[r2SCAN+rVV10] a-Si3N4 with F and NH (rearranged) in which 1.7 N per nm² have each become 3 F, reaction N(surface) + 3 HF(g) → 3 F(surface) + NH3(g), lateral cell area of 1.16 nm² (remark: not checked against measurements; a rebuilt layer, which a real surface needn't reach; its edge-sharing tetrahedra may be unusually reactive; one patch of a glass that a learned potential made): mean energy of reaction for building up this coverage from zero = -4.87 eV, average reaction energy from 0.9 per nm² to this coverage = -4.94 eV
[rev-vdW-DF2//r2SCAN+rVV10] initially bare rutile GeO2(110), after adsorbing 0.9 HCl per nm², reaction HCl(g) → HCl(surface, split or whole), 1.07 nm² cell (remark: not checked against measurements; sensitive to the slab's thickness): mean energy of reaction for building up this coverage from zero = -1.58 eV
[HSE06//r2SCAN+rVV10] initially bare 4H-SiC(11-20), after adsorbing 1.9 F per nm², reaction 1/2 F2(g) → F(surface), 1.07 nm² cell (remark: r2SCAN+rVV10 missed its lab check on metals): mean energy of reaction for building up this coverage from zero = -4.53 eV
[rev-vdW-DF2//r2SCAN+rVV10] fluorinated MgO(111) surface, 13.1 bridge-bonded F per nm², carrying 1.1 adsorbed HF per nm², reaction HF(g) → HF(surface, split or whole), lateral cell area of 0.92 nm² (remark: not checked against measurements): mean energy of reaction for building up this coverage from zero = -0.13 eV